Computed values

Q: What does r²SCAN give for BaNi12B6 (R-3m)?
A: The density is 7.62 g/cm³, the energy above competing phases is -30 meV/atom, the cohesive energy is 5.32 eV/atom and the states at Fermi level is 0.47 per eV per atom.

Task: estimate the r²SCAN+rVV10 result for Sr2MgCu2 (Immm).
Answer: density 4.16 g/cm³, cohesive energy 2.80 eV/atom and states at Fermi level 0.548 per eV per atom

Task: estimate the r²SCAN result for Hf2N (P-3m1).
Answer: density 13.25 g/cm³, energy above competing phases -2 meV/atom, cohesive energy 7.20 eV/atom and states at Fermi level 0.71 per eV per atom

Task: estimate the r²SCAN result for TaPd5 (C2/m).
Answer: density 13.05 g/cm³, energy above competing phases -8 meV/atom, cohesive energy 5.14 eV/atom and states at Fermi level 0.40 per eV per atom

Task: estimate the r²SCAN+rVV10 result for CuC2H4SI (P-1).
Answer: density 3.35 g/cm³, energy above competing phases 54 meV/atom and cohesive energy 3.87 eV/atom

Measurements on ZrO2 (P42/nmc) find a density of 6.04 g/cm³ (tetragonal, ceramic). Measurements on ZrO2 (phase not stated) find a cohesive energy of 7.573 eV per atom (heats of formation).
Task: estimate the r²SCAN+rVV10 result for ZrO2 (P4_2/nmc).
Answer: density 6.09 g/cm³, energy above competing phases 20 meV/atom and cohesive energy 7.67 eV/atom

Q: What does r²SCAN give for CsMo2TcS3 (P21/m)?
A: The density is 5.13 g/cm³, the energy above competing phases is 18 meV/atom, the cohesive energy is 4.76 eV/atom and the states at Fermi level is 0.31 per eV per atom.

Q: What does r²SCAN give for HfZrAs (Pnnm)?
A: The density is 9.54 g/cm³, the energy above competing phases is -14 meV/atom, the cohesive energy is 5.98 eV/atom and the states at Fermi level is 0.53 per eV per atom.

Q: What does r²SCAN+rVV10 give for TbAlSn2O7 (P2_1/c)?
A: The density is 6.25 g/cm³ and the energy above competing phases is 158 meV/atom.

In the lab, Ni3P (I-4) shows a density of 7.66 g/cm³ (X-ray).
Task: estimate the r²SCAN result for Ni3P (I-4).
Answer: density 8.08 g/cm³, energy above competing phases -16 meV/atom, cohesive energy 4.77 eV/atom and states at Fermi level 0.54 per eV per atom

Q: What does r²SCAN give for La36CrMo5O72 (P-1)?
A: The density is 6.11 g/cm³, the energy above competing phases is 29 meV/atom and the cohesive energy is 6.72 eV/atom.

Q: What does r²SCAN give for Pt7Ag (Fm-3m)?
A: The density is 19.82 g/cm³, the energy above competing phases is 6 meV/atom, the cohesive energy is 5.32 eV/atom and the states at Fermi level is 1.25 per eV per atom.